First-principles data

| Crystal | Symmetry | System | Theory | Remark | Result |
|---|---|---|---|---|---|
| free-standing HfO2 slab (parent phase: cubic Fm-3m, orientation: (100), cation layers: 8) | - | bare slab, symmetry preserved | r2SCAN+rVV10 | not checked against measurements; keeps its phase only while its symmetry is held | surface stress along the 5.04 Å cell edge (tensile positive) -7.11 N/m; surface stress in the in-plane direction orthogonal to the 5.04 Å edge of the surface cell (positive values tensile) -0.92 N/m; magnitude of the surface stress fxy (x along the 5.04 Å cell edge) 0.00 N/m |
| amorphous oxide of In and Ga in the atomic ratio 3:1 | - | O atom (bonded to 2 In and 1 Ga; 3.28 Å from the defect) at an O vacancy (charge +2; the missing O was bonded to 1 In and 2 Ga; nearest metals Ga at 2.1 Å, In at 2.3 Å, Ga at 2.8 Å, In at 3.4 Å and Ga at 3.4 Å) | LAK on r2SCAN geometries | such values missed their lab check; a learned potential made the glass; includes a lasting rearrangement of the glass | electric quadrupole coupling constant C_Q of the O-17 nucleus 5.39 MHz |
| (101) surface of α-cristobalite SiO2 with 4.9 single silanols per nm², after replacing 0.6 OH per nm² with F | - | surface area of 1.63 nm² per cell | r2SCAN+rVV10 | - | back-bond scission count per cell 0.0 |
| amorphous Si36N22C28H54 (SiCN:H, [H] = 39 at.%) | - | reaction Si-N + NH3 → Si-NH2 + H-N of one molecule with one Si-N bond, one site chosen for a low TS energy: bond length 1.77 Å, Si under attack bound to 3 N and 1 C, departing N bound to 3 Si at 118° and 122° from the bond | PBE0-D3(BJ) on r2SCAN+rVV10 geometries | the same calculation in r2SCAN+rVV10 missed its lab check on reaction energies; the glass is a bond-switching model | energy of reaction from the separated gas molecule and glass, negative when energetically favored -0.53 eV |
| CHCHCHCHCCHC(ads) → CHCCHCHCCHC(ads) + H(ads) on the Ru(10-11) surface | - | - | r2SCAN+rVV10//rev-vdW-DF2 | not checked against measurements | surface reaction energy ΔE, each adsorbate in its own cell -0.50 eV |
| clean (110) surface of InP | - | surface In atom (bonded to 3 P, and to N of the adsorbate; 0.1 Å below the adsorbate-free surface's top heavy atom) beside the adsorbed product of the step SiMe3(NMe2) → SiMe3* + NMe2*, adsorption density 0.68 nm⁻² | r2SCAN ΔSCF on r2SCAN+rVV10 geometries | its lab check passed, but had no case like this; its calibration, in a metal, may not carry over; the product may have lower forms | In 3d5/2 binding energy (referenced to the vacuum level of the adsorbate-free surface, calibrated to one measured line) 448.79 eV |
| an O vacancy in a stack of amorphous Al2O3 between Mo(110) electrodes | - | 7.4 Å from the electrode's outer plane at interface 1, in the amorphous Al2O3, at a site bonded to 3 Al, 8.9×10¹³ per cm² | r2SCAN | one site in one model; another charge is nearly as low | equilibrium defect charge state at the electrode's Fermi level 2 e; defect-induced gain in Bader electrons of the electrode 0.65; shortest Al–Al interatomic distance across the vacancy 3.11 Å |
| interstitial hydrogen near the interfaces of Si3N4 with the two polar faces of Al0.25Ga0.75N | - | a-Si3N4 on N-face Al0.25Ga0.75N(000-1), interface 2, 5.4 Å into the Si3N4, q = +1: bonded to 1 N, q = -1: bonded to 1 Si | HISS | one site in one model; not converged with the cell's size; the same calculation in HSE06 missed its lab check | Et − Ev (+1/-1), Al0.25Ga0.75N 3.77 eV |
| gas-phase dissociative ionization e⁻ + GaCl2(StBu) → GaCl(StBu)⁺ + Cl + 2 e⁻ | - | - | PBE0-D3(BJ)//ωB97X-D3(BJ) | not checked against measurements | thermochemical threshold Eth(0 K) 11.16 eV |
| short-circuited TiN(111)/Hf0.5Zr0.5O2(001)/TiN(111) capacitor with a polar Pca2_1 film and Ti-terminated electrodes | - | 8 cation planes thick, ordered alloy, rock-salt TiN strained to fit the film, abrupt single-domain model, polarization counted from cubic fluorite, polarized from bottom to top, with one O vacancy in the outermost layer at the bottom interface, one per 79 Å², neutral cell | PBEsol with a finer k-mesh on r2SCAN+rVV10 geometries | not checked against measurements; the film became distorted at an interface | E_f(vacancy) (vs. O2 at 0 K, uncorrected) 5.54 eV |
| N on O's site in amorphous In-Ga-Zn oxide (In:Ga:Zn = 1:1:2) | - | charge +1, as N bonded to an O, with O bonded to Ga at 1.89 Å, and N bonded to Zn at 2.02 Å, In at 2.06 Å, In at 2.10 Å | r2SCAN | a learned potential made the glass | O-N bond length 1.507 Å; highest harmonic vibrational frequency of the defect atoms (host fixed) 794 cm⁻¹; net atomic charge of that O from Bader analysis -0.84 e; net atomic charge of that N from Bader analysis -0.86 e |
| the gas-phase dissociation MoCl2Br → MoClBr + Cl | - | - | B2GP-PLYP-D3(BJ)//ωB97X-D3(BJ) | not checked against measurements | bond cleavage energy at 0 K 3.99 eV |
| an isolated pair of neutral Ba and Hg atoms | - | lowest electronic state found, relative to the separate atoms | scalar-relativistic MP2 | not checked against measurements; less sure, as one determinant describes the pair poorly | interatomic potential energy U(r) at r = 0.8 Å 938.9 eV |
| self-trapped holes (a peroxide at charge +2) in amorphous In2O3 | - | on atoms within a few Å of an O site at the top of the valence band, originally bonded to In at 2.05 Å, In at 2.07 Å, In at 2.08 Å | HSE06 (relaxed in HSE06) | a learned potential made the glass; not checked against measurements, and a related check on crystals missed; one site in one model; includes a lasting rearrangement of the glass | E_CBM - E(+2/0) 1.11 eV; E_CBM - E(+2/+1) 0.84 eV; E_CBM - E(+1/0) 1.38 eV; E(+2/0) - E_VBM 1.04 eV; E(+2/+1) - E_VBM 1.30 eV; E(+1/0) - E_VBM 0.77 eV |
| ZnCl2(ads) → ZnCl(ads) + Cl(ads) on the Ni(111) surface | - | - | harmonic transition-state theory on rev-vdW-DF2 | this method missed its lab check on barriers | log10 of the forward rate coefficient in s⁻¹ at 200 °C 11.8; log10 of the forward rate coefficient in s⁻¹ at 300 °C 11.9; log10 of the forward rate coefficient in s⁻¹ at 400 °C 12.0; log10 of the reverse reaction rate per site in s⁻¹ at unit coverages and 300 °C 7.8; log10 γ at 300 °C, γ = reaction probability per gas-surface collision 0.0 |
| m-phase Hf0.5Zr0.5O2 (P21/c) with a germanium content of 6.25% of all cations | - | epitaxially strained to the (111) plane of the polar phase at -1% biaxial strain, in its own lowest-energy orientation, single Hf15Zr15Ge2O64 SQS | PBEsol | not checked against measurements; the monoclinic phase is strongly distorted | energy above the polar Pca2_1 film -9.4 meV per formula unit |
| O interstitial at the asymmetric Σ75 (3 -4 0)/(2 -11 10) grain boundary in fcc Cu (misorientation 52.2°) | - | MLFF-screened site, rank 87 out of 96 counting from the most stable, areal solute concentration 1.04 atoms/nm² | PBEsol | not checked against measurements | solute energy relative to that at its most favourable site in bulk Cu (negative values indicate a segregation tendency) -0.22 eV |
| polar orthorhombic (Pca21) Hf0.5Zr0.5O2 with S on 3.12% of the anion sites | - | cell relaxed to zero stress, single Hf16Zr16O62S2 SQS, lowest-energy polarization inversion path found with no imposed uniformity, 32 f.u. | HSE06 on r2SCAN+rVV10 geometries | - | calculated band gap (at the transition state) 4.07 eV |
| wurtzite aluminum nitride | P63mc | arsenic atom occupying a nitrogen lattice site, charge +3, spin 1/2, about C1 symmetry, nucleus: Al with 3 N at 1.83 to 1.84 Å and 1 As at 2.53 Å, 2.53 Å from the atom with the most spin | r2SCAN on HSE06 geometries | - | ²⁷Al quadrupolar coupling constant 21.4 MHz; integrated spin magnetization in the atom's Voronoi volume 0.063 electrons |
| clean α-Al2O3(0001) slab | - | C atom (bonded to H, C and S; C-C 1.39 Å, C-S 1.70 Å) of intact adsorbed thiophene, adsorption density 0.73 nm⁻² | HSE06 ΔSCF on r2SCAN+rVV10 geometries | not checked against measurements | core-level C 1s binding-energy shift (relative to C bonded to H, C and S in gaseous thiophene) 0.31 eV |
| the reaction IrF6* + SiCl3* → IrF5* + SiCl3F* on Si-terminated IrSi(011) (axes b < a < c) | - | - | rev-vdW-DF2 | this method puts whole depositions too far uphill | surface reaction energy ΔE, each adsorbate in its own cell -1.17 eV |
| gas-phase reaction AlMe2Cl + HF → AlMeFCl + CH4 | - | - | PBE0-D3(BJ) | - | enthalpy change of the reaction at 298 K -172.2 kJ/mol; ΔS(298 K, 1 bar) for the reaction -6 J/(mol K) |
| the gas-phase reaction ReCp(CO)2(SMe2) → ReCp(CO)(SMe2) + CO | - | - | a collision-limit estimate on CCSD(T)//PBE0-D3(BJ) | not checked against measurements | log10 of an upper bound on the high-pressure rate constant in s⁻¹ at 200 °C -10.9; log10 of an upper bound on the high-pressure rate constant in s⁻¹ at 300 °C -5.8; log10 of an upper bound on the high-pressure rate constant in s⁻¹ at 400 °C -2.2 |
| SiH3 adsorbed on bare Ir(111) | - | coverage 0.98 per nm², intact | r2SCAN+rVV10 | at best metastable, as a reacted form is lower in r2SCAN+rVV10 | surface deformation energy 0.05 eV; adsorbate distortion energy 0.04 eV; interaction energy of the strained adsorbate and surface in the distortion/interaction analysis -2.96 eV; nonlocal correlation contribution to the adsorption energy (dispersion) -0.24 eV; change in zero-point energy upon adsorption 0.09 eV; highest adsorbate harmonic frequency 2163 cm⁻¹ |
| the gas-phase reaction Si(OtBu)4 + H2S → Si(OtBu)3(SH) + tBuOH | - | - | PBE0-D3(BJ)//ωB97M-V | not checked against measurements; the barrier from the reactants' complex may be much higher | HTS − ΣH(separated reactants) at 298 K, one step 156.4 kJ/mol |
| gaseous PH2(NCO)⁺ | - | doublet, cation of: (isocyanato)phosphine | ωB97X-D3(BJ) | - | energy of zero-point vibrations 0.864 eV; smallest harmonic wavenumber 106 cm⁻¹; highest harmonic vibrational frequency 2545 cm⁻¹ |
| reaction cyclo[C(CCH)CHCHCHCHCH]* → cyclo[C(CCH)CCHCHCHCH]* + H* on Mo(110) precovered with 10.7 O per nm² | - | in-plane cell area 1.12 nm² | harmonic transition-state theory on optB88-vdW//rev-vdW-DF2 | the same calculation in rev-vdW-DF2 missed its lab check on clean surfaces' barriers; the layer rearranges into a higher form than its reference, and a lower one may exist; the layer has a lower arrangement that the search missed | log10 of the forward rate coefficient in s⁻¹ at 200 °C -1.3; log10 of the forward rate coefficient in s⁻¹ at 300 °C 1.2; log10 of the forward rate coefficient in s⁻¹ at 400 °C 3.0 |
| SiC (silicon carbide) | P63mc | primary knock-on silicon atom, primary knock-on atom with 4 bonds to carbon on one of the crystallographically distinct 4H sites, supercell of 192 atoms at 0 K, launched in the [0 1 -1 0.21] direction, 68° from head-on to a bonded atom, along a line missing the silicon atom 2.6 Å ahead by 1.7 Å | r2SCAN molecular dynamics | not checked against measurements; from the kinematics of one head-on collision with a free atom | minimum hydrogen ion kinetic energy to reach the recoil threshold for any stable defect 177 eV; minimum helium ion kinetic energy to reach the recoil threshold for any stable defect 54.3 eV; minimum boron ion kinetic energy to reach the recoil threshold for any stable defect 29.5 eV; minimum fluorine ion kinetic energy to reach the recoil threshold for any stable defect 24.6 eV; minimum argon ion kinetic energy to reach the recoil threshold for any stable defect 24.4 eV; minimum arsenic ion kinetic energy to reach the recoil threshold for any stable defect 29.9 eV |
| In_Si in TaSi2(10-12) (Si termination, depth 0.4 Å) | - | - | BEEF-vdW on rescaled rev-vdW-DF2 geometries | the same calculation in rev-vdW-DF2 missed its lab check on pure metals | ΔE for host + InH3(g) → host with In in place of one Si + 3/2 H2(g) + Si(s) -1.81 eV; segregation energy relative to the equivalent site 4.2 Å below the surface (negative if this site is favored) -2.00 eV |
| one Ga atom on defect-free freestanding single-layer 1T-SnS2 | - | adsorbed state, 48-atom supercell of the sheet | HSE06+rVV10 on r2SCAN+rVV10 geometries | the spin state depends on the k-mesh | highest occupied level relative to vacuum on the atom side -5.11 eV; lowest unoccupied level relative to vacuum on the atom side -4.83 eV |
| a regular O atom near the interface of amorphous SiO2 on amorphous InGaZnO4 (model 2) | - | 3.4 Å into the amorphous InGaZnO4 from interface 2, total charge +1, reaction: O-H → H on another O, sought towards the channel's middle | HSE06 + transition-state theory with a kT/h prefactor | one path at one site in one model; an end point may not be fully relaxed; the products have a lower arrangement; not checked against measurements | log10 of the ZPE-corrected reverse rate constant in s⁻¹ at 125 °C 1.7; log10 of the ZPE-corrected reverse rate constant in s⁻¹ at 400 °C 6.5 |
| perovskite SrTiO3 with 1 Sr replaced by Cd in a supercell of 8 formula units | - | relaxed to zero stress, P-4m2 symmetry | LDA | not checked against measurements | calculated band gap 2.12 eV |